Calculations on a substitutional P impurity at the Ge site (PGe) (site 2 of 6) in trigonal PbSi5Ge6 [P3m1, No. 156] (1 of 18 replaced) with PBEsol yield a density of states within about 0.4 eV of the Fermi level of 0.203 states/eV per atom. Calculations on tetragonal Ti2Ru3IrAl2 [P4/mmm, No. 123] with SCAN yield a density of states within about 0.4 eV of the Fermi level of 0.313 states/eV per atom. Calculations on trigonal Pt4Pd7Ni [P-3m1, No. 164] with HSE06 yield a density of states within about 0.4 eV of the Fermi level of 0.652 states/eV per atom, a spin polarisation near the Fermi level of -44.28 % and a largest spin moment on one atom of 1.365 μB. With rev-vdW-DF2, we obtain for tetragonal SrScSb [I4/mmm, No. 139] a density of states within about 0.4 eV of the Fermi level of 1.127 states/eV per atom. Calculations on MgAgSb [I-4c2] with PBEsol yield a density of states within about 0.4 eV of the Fermi level of 0.120 states/eV per atom. Calculations on a neutral Ni-site vacancy (VNi) in orthorhombic NiCuSn2 [Pmma, No. 51] (32-atom simulation cell) with vdW-DF2 yield a density of states within about 0.4 eV of the Fermi level of 0.476 states/eV per atom. With r2SCAN+rVV10, we obtain for a neutral Ni-site vacancy (VNi) (site 2 of 3) in triclinic Fe4Ni3 [P-1, No. 2] (28-atom simulation cell) a density of states within about 0.4 eV of the Fermi level of 0.700 states/eV per atom, a spin polarisation near the Fermi level of -60.50 %, a net spin moment of the cell of 53.57 μB and a largest spin moment on one atom of 3.012 μB. With PBEsol, we obtain for a substitutional Co impurity at the Pd site (CoPd) in trigonal BaLaPd2Ga2 [P-3m1, No. 164] (1 of 8 replaced) a density of states within about 0.4 eV of the Fermi level of 0.780 states/eV per atom. Calculations on a neutral In-site vacancy (VIn) (next to 3 S) in monoclinic In6Se3S2 [C2/m, No. 12] (33-atom simulation cell) with HSE12 (remark: doubtful) yield a density of states within about 0.4 eV of the Fermi level of 0.128 states/eV per atom. Calculations on a neutral Y-site vacancy (VY) (next to 12 Ni and 4 Y) in rhombohedral Y3HfNi8 [R3m, No. 160] (36-atom simulation cell) with HSE03 yield a density of states within about 0.4 eV of the Fermi level of 0.539 states/eV per atom. With PBEsol, we obtain for a substitutional Ge impurity at the Sn site (GeSn) in hexagonal Sc5Sn3 [P63/mcm, No. 193] (doped with 8.33% germanium) a density of states within about 0.4 eV of the Fermi level of 0.761 states/eV per atom. Calculations on a substitutional Pb impurity at the Al site (PbAl) in cubic IrCuAl2 [Fm-3m, No. 225] (1 of 16 replaced) with optB88-vdW yield a density of states within about 0.4 eV of the Fermi level of 0.377 states/eV per atom.